Compound, Symmetry, Functional, Remark, Result
Rb2MnCl5Br, I4mm, r²SCAN, doubtful, hole mass (harmonic mean over directions) 1.313 m_e
Ra2CdSeO6, Fm-3m, r²SCAN, doubtful: the gap is so narrow that the bands may be inverted, hole mass (harmonic mean over directions) 2.003 m_e
C4BiSbO6, Cm, OFR2, -, hole mass (harmonic mean over directions) 0.704 m_e
BeHgCd2S4, R3m, PBEsol, -, hole mass (harmonic mean over directions) 0.295 m_e; shear modulus (Hill average) 17.80 GPa; Young's modulus (Hill average) 48.88 GPa; elastic constant C11 80.14 GPa; elastic constant C12 48.25 GPa
MnSc2S2Se2, P1, PBEsol, doubtful, hole mass (harmonic mean over directions) 1.824 m_e
ScAlSe2O6F2, Pm, r2SCAN+D3(BJ)-ATM, -, hole mass (harmonic mean over directions) 2.138 m_e
Ba3Cd3SbAs2H3, R3, r²SCAN, -, hole mass (harmonic mean over directions) 0.284 m_e
NaGaSnO4, I-4, revTPSS, -, hole mass (harmonic mean over directions) 1.235 m_e
ZnTaNO2, I4/mcm, mBEEF, -, hole mass (harmonic mean over directions) 0.383 m_e
C5P4, R3c, PBEsol+D3(BJ), -, hole mass (harmonic mean over directions) 1.401 m_e
BaPbTe2, R-3m, PBEsol, -, hole mass (harmonic mean over directions) 0.346 m_e; shear modulus (Hill average) 19.62 GPa; Young's modulus (Hill average) 50.14 GPa; elastic constant C11 61.77 GPa; elastic constant C12 18.34 GPa
BaAu2SiSe2Te2, C2, TASK, -, hole mass (harmonic mean over directions) 0.681 m_e